loss of one H atom from adsorbed (CH3)2NNH2 to the Ru(0001) surface, leaving CH3N(CH2)NH2* and H*, at a PF3 precoverage of 2.9 per nm², simulation cell of 1.02 nm² in the surface plane by RPBE//rev-vdW-DF2 (remark: any barrier to entering the layer is left out) -> apparent activation energy relative to the gas-phase reactant 0.26 eV
the reaction CH3CH2OH* → CH3CH2O* + H* on Mo(110) precovered with 8.9 Cl per nm², 1.12 nm² cell by RPBE//rev-vdW-DF2 -> apparent activation energy relative to the gas-phase reactant 1.90 eV
the reaction H2O* → OH* + H* on Rh(211) precovered with 2.8 CH2CHCH2 per nm², 1.07 nm² cell by optB88-vdW//rev-vdW-DF2 (remark: the same calculation in rev-vdW-DF2 missed its lab check on clean surfaces' barriers; any barrier to entering the layer is left out) -> apparent activation energy relative to the gas-phase reactant 0.25 eV